Calculated properties

LiTlS (P3m1) was studied in DFT-r2SCAN, where its volume equals 24.5 Å^3/atom.

Within PET-OMat-S (machine-learned potential), ordered KLiSe0.5Te0.5 (P4mm) (+1.2% uniaxial strain parallel to [110]) is found to have a volume of 27.9 Å^3/atom.

SnGe4Pb (P3m1) was studied in DFT-HSE06 (remark: doubtful: it includes the strain energy of another functional's geometry), where its formation energy per atom equals 0.15 eV per atom.

Within PET-OMAD-S (machine-learned potential), Cd3Pt4Hg (I4/mmm) is found to have a C44 of 60.69 GPa, a Voigt-Reuss-Hill Poisson ratio ν_VRH of 0.364, a polycrystalline longitudinal sound velocity of 3.718 km s⁻¹, a polycrystalline shear wave velocity of 1.719 km s⁻¹ and a θ_D from elastic constants of 225.3 K.

Sc2GaN3 (I4/mmm) (biaxially strained by +2% in the (001) plane) was studied in DFT-HSE06, where its a-axis length equals 3.196 Å, its c lattice constant equals 12.94 Å, its density equals 5.066 g/cm3, its average nearest-neighbour interatomic distance equals 2.102 Å, its shortest Ga–X distance (X in the first shell) equals 2.101 Å and its d_max from Ga to its first coordination shell equals 2.260 Å.

Within r²SCAN+D3(BJ), ordered PtS0.6SeTe0.4 (P3m1) (biaxially strained by -2% in the (0001) plane) is found to have a lowest q = 0 optical phonon frequency ν_opt (minus sign if imaginary) of 11.78 cm⁻¹.

In7PAs4Sb2 (R3m) was studied in DFT-PBEsol (remark: without LO-TO splitting), where its highest Γ-point phonon frequency equals 296 cm⁻¹.

ordered MgS0.5Te0.5 (P3m1) (-1% uniaxial strain parallel to [0001]) was studied in PBEsol+D3(BJ), where its computed E_g equals 1.39 eV.